Simulation summary

formula; symmetry; system; theory; remark; work function [eV]
La3Sb(311) surface; Pm-3m, no. 221; 8.9 Å film; HISS; -; 2.79
Rh2Pt7(10-10) surface; P-31m, no. 162; 16.5 Å film; DFT-HSE06; -; 5.04
CdSn4Te5(110) surface; I4/mmm, no. 139; 9.4 Å film; DFT-PBEsol; -; 4.08
W3Mo3Al2; R32; (10-10) surface, 4.0 Å film; HISS; -; 4.36
AuBi; -; (110) surface slab, about 10 Å thick; optB88-vdW; -; 4.75
Ti2CF2; -; Vac_{F}^0 in a sheet, 45-atom cell; DFT-PBEsol; doubtful; 4.48
Sc4RhInGa2(10-10) surface; R-3m, no. 166; 4.1 Å film; DFT-r2SCAN; -; 3.46
CaAuBi2(100) surface; P4/nmm, no. 129; 11.7 Å film; HISS; -; 4.00
TiZn(101) surface; P4/mmm, no. 123; 9.0 Å film; DFT-PBEsol; -; 4.42
Sc2PtSn; P4/mmm; (110) surface, 9.3 Å film; DFT-PBEsol; -; 3.76
CsCO3; R-3c; (11-20) surface, 8.9 Å film; BEEF-vdW; -; 6.42
MgZrNi2; -; (110) surface slab, about 9 Å thick, with Al for the outermost Mg; DFT-r2SCAN; -; 3.86
Pd8SbSe2; C2/m; (110) surface, 7.7 Å film; DFT-r2SCAN; -; 4.69
TaTcIrAl(110) surface; F-43m, no. 216; 6.5 Å film; DFT (LDA); -; 4.92
Nb4VGa3(101) surface; I4/mcm, no. 140; 6.7 Å film; DFT-r2SCAN; -; 3.85
Mg3La2Zn3; R3m; (11-20) surface, 5.0 Å film; DFT-r2SCAN; -; 3.41
Ta5Te2; I4/mmm; sheet, 2 layers; r2SCAN+D3(BJ)-ATM; -; 3.80
MgAg2Cu; -; (110) film, about 11 Å thick, with Au for the outermost Ag; DFT-r2SCAN; -; 4.30
MgScRhPd(110) surface; F-43m, no. 216; 8.9 Å film; DFT-PBEsol; -; 4.08
Sr2MgZnBi4(100) surface; I-4m2, no. 119; 6.8 Å film; DFT-PBEsol; -; 3.91
TiNb7(100) surface; I4/mmm, no. 139; 6.9 Å film; DFT-PBEsol; -; 4.71
SrAg4Ge2(100) surface; Cmmm, no. 65; 8.8 Å film; HISS; -; 3.72
CuNb2Se6; -; two-dimensional (2D) nanosheet; DFT-PBEsol; -; 5.07
AlNbC2(11-20) surface; R-3m, no. 166; 9.3 Å film; DFT-PBEsol; -; 4.46
BaAuO2; R-3m; (11-20) surface, 4.2 Å film; DFT-PBEsol; -; 4.69
In6AsSb5(010) surface; Amm2, no. 38; 8.9 Å film; vdW-DF-cx; -; 4.34
FePtPdNi(11-20) surface; R3m, no. 160; 6.7 Å film; DFT-PBEsol; -; 4.74
Rh2PdSn(100) surface; I4/mmm, no. 139; 8.1 Å film; DFT-r2SCAN; -; 4.75
CaY8(110) surface; I4/mmm, no. 139; 22.6 Å film; r2SCAN+SOC; -; 2.77
Fe3Ni; R-3m; (0001) surface, 6.5 Å film; HISS; -; 3.69
Ta2WMn; -; (100) surface slab, about 9 Å thick ({110} on the underlying cubic axes), with Fe for the outermost Mn; HSE12s+SOC; -; 4.81
Au4ZnGe; Fddd; (010) surface, 6.7 Å film; HSEsol; -; 4.89